Within DFT-LDA, V_Ge^× (next to 3 Ge and 1 Si) in trigonal Ge3Si2C (#156) (24 atoms/cell) (remark: doubtful) is found to have an average DOS within approximately ±0.4 eV of the Fermi level of 0.260 states/eV per atom. Within DFT (PBEsol), Sn_Zn in rhombohedral LaAu4ZnAl2 (#166) (on 1 of 4 sublattice sites) (remark: doubtful) is found to have a substitutional energy of 0.9 eV. Within r2SCAN meta-GGA, Cd_Zn (next to 3 In and 6 La) in trigonal LaZnIn (#157) (on 1 of 9 sublattice sites) is found to have a substitutional energy of 0.1 eV. Within DFT (PBEsol), monoclinic CoPdAs6 (#12) is found to have a calculated energy gap of 0.0 eV. Within HISS, C_i^× in rhombohedral PdNi3Ga3Al (#146) (32 atoms/cell) is found to have an average DOS within approximately ±0.4 eV of the Fermi level of 0.155 states/eV per atom. In substituting for Mg (3-fold site) in Ca3Mg7Zn4 (C2/m) (1 in 21) was studied in r2SCAN+D3(BJ), where its substitutional energy equals -0.6 eV. Cu2Ga2STe3 (C2) was studied in mTASK, where its calculated largest eigenvalue gap in the neighborhood of the Fermi level equals 1.170 eV and its calculated energy gap between occupied and unoccupied states equals 1.170 eV. Within DFT (PBEsol), Ga_In^× (next to 3 As and 1 Sb) in monoclinic ordered In0.4Ga0.6As0.2Sb0.8 (#8) (30-atom host supercell, chemical potentials taken from the elemental phases) is found to have a defect formation energy of 0.0 eV.